Calculated properties

1. NaSe₂ in I4̄2d: MVS calculated widest gap near the Fermi level 1.819 eV, calculated gap between filled and empty levels 1.819 eV